Calculated properties

Cr2V2O2(BO4)(PO4) [C2, No. 5]
functional: r2SCAN
shear modulus: 113 GPa
Young's modulus: 287 GPa